When a two-dimensional crystal of Br1 Ga1 S1 (both in-plane lattice constants changed by +0.5%) is calculated with PBEsol, the ionization energy is 6.35 eV.

When a two-dimensional crystal of Cd2 Cl6 Zn1 (both in-plane lattice constants changed by +1.2%) is calculated with HSE06, the ionization energy is 8.79 eV.

We ran HSE06@PBE on a two-dimensional crystal of Br1 Ge2 P1 (uniaxial Δa/a_0 = -1.2%, with a the shortest lattice vector) and found that its ionization energy is 5.77 eV.

We ran PBEsol on a two-dimensional crystal of zirconium(IV) selenide (+6% in-plane uniaxial strain perpendicular to the shortest lattice vector) and found that its ionization energy is 5.54 eV.

When a two-dimensional crystal of ordered Hf0.75Zr0.25Se2 (both in-plane lattice constants changed by +1.5%) is calculated with RPBE+SOC, the ionization energy is 5.47 eV.

We ran HSE06@PBE on a two-dimensional crystal of gallium monotelluride and found that its ionization energy is 5.65 eV.

We ran AM05 on a two-dimensional crystal of Bi1 S4 Sb1 Sn1 (remark: doubtful) and found that its ionization energy is 5.82 eV.

We ran HSE06 on a two-dimensional crystal of molybdenum(IV) telluride (both in-plane lattice constants changed by +1%) and found that its ionization energy is 5.27 eV.

When a sheet of CuCl2 (+3% uniaxial strain in its plane, at right angles to a shortest lattice vector) is calculated with PBEsol+U (remark: doubtful: it relaxed to a cell whose proportions differ from the given one's by over 8%), the ionization energy is 7.01 eV.

When a two-dimensional crystal of Ga1 In5 Se4 Te2 (both in-plane lattice constants changed by -1.5%) is calculated with PBEsol (remark: doubtful), the ionization energy is 5.33 eV.

We ran PBEsol+D3(BJ) on a two-dimensional crystal of S1 Se1 Sn1 (ε_yy = +1.5%, other strain components zero, y in-plane and ⊥ shortest lattice vector) (remark: doubtful) and found that its ionization energy is 6.45 eV.

We ran PW91 on a two-dimensional crystal of Br1 Cl1 Co1 (both in-plane lattice constants changed by +1%) and found that its ionization energy is 6.20 eV.

We ran HSE06@PBE on a two-dimensional crystal of S4 Se2 Sn3 (remark: doubtful) and found that its ionization energy is 6.59 eV.

We ran HSE06 on a two-dimensional crystal of Se1 Te1 W1 (remark: doubtful) and found that its ionization energy is 4.94 eV.

We ran optB88-vdW on a sheet of HfZrS4 (+1% uniaxial strain in its plane, at right angles to a shortest lattice vector) and found that its ionization energy is 6.72 eV.

We ran PBE on a two-dimensional crystal of zirconium disulphide (using the SnS2 cell parameters) and found that its ionization energy is 6.48 eV.

We ran PBEsol on a two-dimensional crystal of Cl1 Cu1 Te2 (both in-plane lattice constants changed by +3.6%) and found that its ionization energy is 5.28 eV.

When a sheet of W2S3Se (+1.5% uniaxial strain along a shortest lattice vector) is calculated with HSE06@PBE (remark: doubtful), the ionization energy is 5.54 eV.

We ran r2SCAN on a two-dimensional crystal of ordered InSe0.5S0.5 (remark: doubtful) and found that its ionization energy is 6.48 eV.

When a sheet of WMoSe4 is calculated with HSE06@PBE, the ionization energy is 5.36 eV.

When a two-dimensional crystal of Hf1 S2 Se2 Sn1 is calculated with r2SCAN (remark: doubtful), the ionization energy is 6.43 eV.

When a two-dimensional crystal of chromium disulfide is calculated with r2SCAN, the ionization energy is 6.07 eV.

When a two-dimensional crystal of indium oxide chloride is calculated with r2SCAN, the ionization energy is 8.02 eV.

When a two-dimensional crystal of Bi2 Sb2 Se1 Te5 (uniaxially strained by +3% along a shortest lattice vector, transverse dimensions unchanged) is calculated with PBEsol, the ionization energy is 5.25 eV.